r²SCAN gives PbSi₇C₂Ge₆ [Imm2] a formation energy of 0.40 eV per atom. MS0 predicts that Lu₂AgAsSe₂ [I4̄m2] has a formation energy of -1.03 eV per atom. WC gives GaNiSc [P6₃/mmc] (remark: doubtful: it includes the strain energy of another functional's geometry) a formation energy of -0.67 eV per atom. Measurements on GeO2 (phase not stated) find a formation enthalpy of -2 eV/atom (298 K). MACE-MPA-0+D3(BJ) (machine-learned potential) predicts that GeO₂ [I4̄m2] has a formation energy of -1.80 eV per atom. r2SCAN+rVV10 gives Al₃CoPt₂ [P4/mmm] a formation energy of -0.81 eV per atom. PET-OMat-S (machine-learned potential) predicts that V2Fe [P-3m1] has a formation energy of -0.16 eV per atom. MACE-MPA-0 (machine-learned potential) gives ZnMg₄S₄Te [I4̄] a formation energy of -1.16 eV per atom. MACE-MPA-0 (machine-learned potential) gives Mg₂Sr₃BaSb₄ [Cm] a formation energy of -0.89 eV per atom.